First-principles data

Within DD-RSH-CAM, V_S in rhombohedral ZnGa4As4S (R3m) is found to have a transition level above valence band (+2/0) of 0.23 eV and a transition level below conduction band (+2/0) of 1.39 eV.